Simulation summary

r2SCAN+SOC gives ordered SrZn2In0.5Ga0.5Ge [Amm2] an E_form of -0.4 eV/atom.
HSE06 predicts that RhTaO4 [I41md] has a computed band gap of 2.7 eV.
r2SCAN+D3(BJ) predicts that CS14 [R-3m] (at 4.5 GPa) has a lowest zone-centre optic mode frequency (negative when imaginary) of 37.22 1/cm.
rVV10 gives PbClBr [P3m1] a computed band gap of 2.3 eV.